{"compound": "Fe7Pt2Pd5", "space_group": "P4/mmm", "method": "PBEsol+DMFT", "largest lasting moment of a d shell in the paramagnet [μB]": 2.760, "largest instantaneous moment of a d shell [μB]": 2.917}
{"compound": "Co2Pd3Ni4 intermetallic", "space_group": "C2/m", "method": "PBEsol+DMFT", "largest lasting moment of a d shell in the paramagnet [μB]": 1.635, "largest instantaneous moment of a d shell [μB]": 1.891}
{"compound": "Mn5Fe2Ni3 intermetallic", "space_group": "P4/mmm", "method": "PBEsol+DMFT", "largest lasting moment of a d shell in the paramagnet [μB]": 3.497, "largest instantaneous moment of a d shell [μB]": 3.660}
{"compound": "NbIrGa5 intermetallic", "space_group": "P4/mmm", "system": "on the lattice of ZrIrGa5", "method": "PBEsol+DMFT", "largest lasting moment of a d shell in the paramagnet [μB]": 0.227, "largest instantaneous moment of a d shell [μB]": 1.764, "mass enhancement of the quasiparticles": 1.089}
{"compound": "C11b NbSi2", "space_group": "I4/mmm", "system": "+4.5% shear strain between [100] and [001]", "method": "PBEsol+DMFT", "largest lasting moment of a d shell in the paramagnet [μB]": 0.065, "largest instantaneous moment of a d shell [μB]": 1.721, "mass enhancement of the quasiparticles": 1.065}
{"compound": "IrMn intermetallic", "space_group": "P4/mmm", "system": "+1.2% shear strain between [110] and [001]", "method": "PBEsol+DMFT", "largest lasting moment of a d shell in the paramagnet [μB]": 1.782, "largest instantaneous moment of a d shell [μB]": 2.632, "mass enhancement of the quasiparticles": 3.481}
{"compound": "Ru2IrCo3Ni2 intermetallic", "space_group": "Pmmm", "system": "+0.75% biaxial strain in the (001) plane", "method": "PBEsol+DMFT", "largest lasting moment of a d shell in the paramagnet [μB]": 0.914, "largest instantaneous moment of a d shell [μB]": 1.659, "mass enhancement of the quasiparticles": 1.935}
{"compound": "L21 MnFe2Si", "method": "PBEsol+DMFT", "largest lasting moment of a d shell in the paramagnet [μB]": 2.671, "largest instantaneous moment of a d shell [μB]": 3.016}
{"compound": "quaternary Heusler CrFeCoGe", "space_group": "F-43m", "system": "+0.8% biaxial strain in the (001) plane", "method": "PBEsol+DMFT", "largest lasting moment of a d shell in the paramagnet [μB]": 2.215, "largest instantaneous moment of a d shell [μB]": 2.791}
{"compound": "Co4Ga intermetallic", "space_group": "I4/m", "system": "-3.6% biaxial strain in the (001) plane", "method": "PBEsol+DMFT", "largest lasting moment of a d shell in the paramagnet [μB]": 0.545, "largest instantaneous moment of a d shell [μB]": 1.514, "mass enhancement of the quasiparticles": 1.913}
{"compound": "MgMnMo2O8 (magnesium manganese molybdenum oxide)", "space_group": "P2", "system": "+1% biaxial strain in the (010) plane", "method": "PBEsol+DMFT", "largest lasting moment of a d shell in the paramagnet [μB]": 4.780, "largest instantaneous moment of a d shell [μB]": 4.804}
{"compound": "FeAu9Cu2 intermetallic", "space_group": "P4/mmm", "system": "on the lattice of FePt9Cu2", "method": "PBEsol+DMFT", "largest lasting moment of a d shell in the paramagnet [μB]": 2.745, "largest instantaneous moment of a d shell [μB]": 2.848}
{"compound": "Co2FeGa intermetallic", "space_group": "Fm-3m", "method": "PBEsol+DMFT", "largest lasting moment of a d shell in the paramagnet [μB]": 2.600, "largest instantaneous moment of a d shell [μB]": 2.801}
{"compound": "VW3Se8 (vanadium tungsten selenide)", "space_group": "Pmm2", "system": "-1.5% biaxial strain in the (010) plane", "method": "PBEsol+DMFT", "largest lasting moment of a d shell in the paramagnet [μB]": 0.366, "largest instantaneous moment of a d shell [μB]": 1.843, "mass enhancement of the quasiparticles": 1.248}
{"compound": "MnCo4Al5 intermetallic", "space_group": "P4/mmm", "system": "+0.75% uniaxial strain along [100]", "method": "PBEsol+DMFT", "largest lasting moment of a d shell in the paramagnet [μB]": 1.996, "largest instantaneous moment of a d shell [μB]": 2.589}
{"compound": "Ti2CrIr2CuGa2", "space_group": "P-4m2", "system": "+1.5% uniaxial strain along [100]", "method": "PBEsol+DMFT", "largest lasting moment of a d shell in the paramagnet [μB]": 1.483, "largest instantaneous moment of a d shell [μB]": 2.400, "mass enhancement of the quasiparticles": 2.182}
{"compound": "ferberite (FeWO4)", "space_group": "P2/c", "system": "+2.25% biaxial strain in the (001) plane, other dimensions held", "method": "PBEsol+DMFT", "largest lasting moment of a d shell in the paramagnet [μB]": 3.820, "largest instantaneous moment of a d shell [μB]": 3.848}
{"compound": "Ti3Te4 (titanium telluride)", "space_group": "R-3m", "method": "PBEsol+DMFT", "largest lasting moment of a d shell in the paramagnet [μB]": 1.106, "largest instantaneous moment of a d shell [μB]": 1.945, "mass enhancement of the quasiparticles": 1.749}
{"compound": "SrMnSb2 (strontium manganese antimonide)", "space_group": "P4/nmm", "method": "PBEsol+DMFT", "largest lasting moment of a d shell in the paramagnet [μB]": 4.687, "largest instantaneous moment of a d shell [μB]": 4.722}
{"compound": "CrAu3 intermetallic", "space_group": "Pm-3m", "method": "PBEsol+DMFT", "largest lasting moment of a d shell in the paramagnet [μB]": 4.486, "largest instantaneous moment of a d shell [μB]": 4.547}
{"compound": "Ta2RuPt intermetallic", "space_group": "Cmmm", "system": "+0.8% uniaxial strain along [001]", "method": "PBEsol+DMFT", "largest lasting moment of a d shell in the paramagnet [μB]": 0.000, "largest instantaneous moment of a d shell [μB]": 1.487, "mass enhancement of the quasiparticles": 1.026}
{"compound": "HfNbS4", "space_group": "C2/m", "method": "PBEsol+DMFT", "largest lasting moment of a d shell in the paramagnet [μB]": 0.210, "largest instantaneous moment of a d shell [μB]": 1.674, "mass enhancement of the quasiparticles": 1.119}
{"compound": "Sr2CrTaO6 (strontium chromium tantalum oxide)", "space_group": "I4/m", "method": "PBEsol+DMFT", "remark": "not the ground state", "largest lasting moment of a d shell in the paramagnet [μB]": 2.891, "largest instantaneous moment of a d shell [μB]": 3.041}
{"compound": "chromium(III) nitride", "space_group": "I4/mmm", "method": "PBEsol+DMFT", "largest lasting moment of a d shell in the paramagnet [μB]": 2.761, "largest instantaneous moment of a d shell [μB]": 2.986}